Calculated properties

hexagonal SnInAu (space group P6₃mc, no. 186)
functional: SCAN+rVV10
average DOS within approximately ±0.2 eV of the Fermi level: 0.408 states/eV per atom
energy difference ΔE with respect to the F-43m phase: 75.46 meV atom⁻¹

tetragonal InRuSc₂ (space group P4/mmm, no. 123), pressurized to 3 GPa
functional: WC
average DOS within approximately ±0.2 eV of the Fermi level: 0.356 states/eV per atom
mean Fermi velocity ⟨v_F⟩: 5.455 10⁵ m/s

BaPdSn2 (space group R-3m)
functional: PBEsol
formation energy per atom: -0.73 eV per atom

triclinic TiGe₃N₄O₂ (space group P1, no. 1)
functional: PBEsol
bulk modulus: 74 GPa

hexagonal ZrCaSe₂ (space group P6₃/mmc, no. 194)
functional: SevenNet-l3i5 (machine-learned potential)
lowest ω_opt(Γ) (< 0 if imaginary): 57.69 1/cm

tetragonal ZnRu₂V (space group P4/mmm, no. 123), -1.5% uniaxial deformation along [110]
functional: PBEsol
remark: doubtful: differences from other cells or methods may come from unequal k-meshes, smearings or other settings
lowest ω_opt(Γ) (< 0 if imaginary): -44.19 1/cm

chalcopyrite TlAgSe₂, (100) in-plane biaxial strain of -0.75%
functional: SCAN
calculated band gap E_g: 0.00 eV
lab value: unstrained TlAgSe2 (phase not stated): band gap = 0.72 eV

cubic AuCs₂Br (space group Fm-3m, no. 225)
functional: r2SCAN
m_e*: 0.41 m0

hexagonal AlTa₂B (space group P6₃/mmc, no. 194)
functional: HISS+SOC
mean atomic volume: 14.9 Å³/atom

MnIr2Ga (space group Fm-3m)
functional: HSE06
remark: without LO-TO splitting
top zone-centre optical mode: 263 1/cm

monoclinic Mg₂Sr₂BaO₅ (space group C2/m, no. 12)
functional: rigid-ion Morse (force field)
mean atomic volume: 14.6 Å³/atom

orthorhombic Ru₂MoNb₃ (space group Cmmm, no. 65), (001) in-plane biaxial strain of +0.75%
functional: r2SCAN
mean atomic volume: 16.2 Å³/atom